Simulation summary

We ran G0W0 from r²SCAN (with r²SCAN's spin-orbit coupling added) on Zr3SnO8 (P1, no. 1) and found that its minimum vertical band gap from one-shot GW with spin-orbit coupling is 5.53 eV and its calculated offset of the smallest direct gap above the band gap in G0W0 with SOC is 0.02 eV.

We ran r²SCAN on K3OCl (Pnma, no. 62) and found that its theoretical density is 2.10 g/cm3, its formation energy ΔE_cp relative to the most competing phases is 16 meV per atom and its cohesive energy is 2.92 eV/atom.

We ran GGA-PBEsol on LaVGe3 (P63/mmc, no. 194) and found that its bulk modulus is 109 GPa.

When Zr2N2S (P-3m1) is calculated with r²SCAN, the total magnetic moment per atom is 0.00 μB per atom.

When Ag2AlBO4 (I-4, no. 82) is calculated with AFQMC on cohesion (against r²SCAN), the AFQMC correction to the cohesive energy is -0.03 eV/atom.

When the (10-11) surface plane of C14 TbMg2 is calculated with r²SCAN, the work function Φ is 3.47 eV.

When Mn6CoRu (P4/mmm, no. 123) is calculated with r²SCAN, the formation energy is -0.13 eV/atom.

We ran r²SCAN on NdFe4Al8 (I4/mmm) (remark: 4f moments left out; the magnetic order is undecided) and found that its largest atomic magnetic moment is 2.09 μB, its saturation magnetization is 0.44 T, its absolute value of the spin polarization at E_F is 40 % and its energy advantage of parallel spin alignment over the best alternative arrangement is 0.0 meV per magnetic atom.

When the (10-12) surface of CrN2 (P63/mmc) (no spin) is calculated with r²SCAN, the surface energy γ is 2.67 J m-2.

We ran r²SCAN+DMFT at 600 K with a fixed double counting on MnBe3 (P4/mmm, no. 123) and found that its smaller of the magnetic-ion shares of the valence and conduction band edge states in DMFT, taken as 0 when no gap exists or a wide band sets it is 0.00 %.

We ran r²SCAN+rVV10 on CdIn4As4Se (R3m, no. 160) and found that its bulk modulus is 59 GPa.

We ran r²SCAN on CaN2 (I4/mmm) and found that its G is 33 GPa and its E is 87 GPa.

When zinc blende InP is calculated with r²SCAN+rVV10, the bulk modulus is 71 GPa. As measured, InP (F-43m) has a bulk modulus of 72.5 GPa.

When ZrVGe (I4/mmm, no. 139) is calculated with r²SCAN, the theoretical density is 6.94 g/cm3, the formation energy ΔE_cp relative to the most competing phases is -87 meV per atom, the cohesive energy is 5.50 eV/atom and the total DOS at the Fermi energy is 0.34 per eV per atom.

We ran r²SCAN on Ni8GeSi2 (Immm, no. 71) and found that its formation energy is -0.36 eV/atom.

When Ba3FeO5 (Pnma, no. 62) is calculated with PBEsol+DMFT at 600 K, paramagnetic, the maximum root-mean-square z component of the instantaneous local moment in DMFT is 3.83 μB, the largest long-lived local moment along one axis in paramagnetic DMFT is 3.70 μB and the paramagnetic bandgap E_g calculated with DMFT is 0.62 eV.

We ran r²SCAN on the (3 1 1) surface plane of Sc2OsAu (Fm-3m, no. 225) and found that its work function Φ is 3.48 eV.

When SrCa2Ti2O7 (I4/mmm, no. 139) is calculated with r²SCAN, the G is 99 GPa and the E is 249 GPa.

We ran diffusion Monte Carlo on cohesion (with LDA's fixed nodes) on BaBe(PO4)F (Cc, no. 9) and found that its DMC cohesive energy is 5.79 eV/atom.

When the (11-20) surface plane of NbFe6Ge6 (P6/mmm, no. 191) is calculated with r²SCAN, the work function Φ is 4.15 eV.

We ran r²SCAN on Ba4P2O (Pbca, no. 61) (no spin) and found that its atomic volume is 32.0 Å³/atom.

We ran r²SCAN on V2Cr2C3 (Cmcm, no. 63) (remark: the magnetic order is undecided) and found that its largest atomic magnetic moment is 1.70 μB, its saturation magnetization is 0.00 T and its absolute value of the spin polarization at E_F is 0.00 %.

We ran r²SCAN on ScNiP (Pnma, no. 62) and found that its theoretical density is 5.39 g/cm3, its formation energy ΔE_cp relative to the most competing phases is -68 meV per atom, its cohesive energy is 5.30 eV/atom and its total DOS at the Fermi energy is 0.05 per eV per atom.

We ran r²SCAN on SrIr2GaSi (P4/nmm) and found that its atomic volume is 18.1 Å³/atom.

We ran r²SCAN on K2LiRuH6 (P-3m1, no. 164) and found that its formation energy is -0.30 eV/atom.

We ran r²SCAN+DMFT at 600 K with U = 8.1 eV, paramagnetic on calcite-type VBO3 (R-3c) (u: 8.1, double counting: following, bands: r2scan, kelvin: 600) and found that its paramagnetic DMFT band gap is 2.56 eV, its largest long-lived local moment along one axis in paramagnetic DMFT is 1.98 μB and its maximum root-mean-square z component of the instantaneous local moment in DMFT is 2.14 μB.

We ran r²SCAN+rVV10 on PbTe (P63/mmc, no. 194) and found that its theoretical density is 7.98 g/cm3, its formation energy ΔE_cp relative to the most competing phases is 43 meV per atom and its cohesive energy is 3.23 eV/atom. Experiment gives PbTe (Fm-3m) a cohesive energy of 465 kJ/mol (heats of formation). Experiment gives PbTe (altaite, Fm-3m) a density of 8.16 g/cm³ (293 K).

We ran r²SCAN+U on orthorhombic perovskite TmFeO3 (remark: 4f moments left out) and found that its largest atomic magnetic moment is 3.93 μB, its saturation magnetization is 0.00 T and its energy advantage of parallel spin alignment over the best alternative arrangement is -202 meV per magnetic atom. When TmFeO3 (Pnma) is measured, the saturation magnetisation is 0.0141 T (orthoferrite (perovskite), 298 K, weak net moment of canted antiferromagnet).

We ran G0W0 from r²SCAN, with r²SCAN's spin-orbit correction on MgGeAsP (I212121, no. 24) (light: 520, lifetime: 1, gap: G0W0, bands: semilocal) and found that its calculated energy gap of the cell's light-absorbing material is 2.13 eV.

When NiTiTeO6 (P42nm, no. 102) is calculated with r²SCAN, the bulk modulus is 199 GPa.

We ran GGA-PBEsol on Y3FeAl3Si2 (P-62m, no. 189) and found that its largest atomic magnetic moment is 0.88 μB, its saturation magnetization is 0.00 T, its absolute value of the spin polarization at E_F is 0.00 % and its energy advantage of parallel spin alignment over the best alternative arrangement is -11 meV per magnetic atom.

When CoGa2 (I4/mcm, no. 140) is calculated with r²SCAN+rVV10, the theoretical density is 7.92 g/cm3, the formation energy ΔE_cp relative to the most competing phases is 86 meV per atom, the cohesive energy is 3.79 eV/atom and the total DOS at the Fermi energy is 0.34 per eV per atom.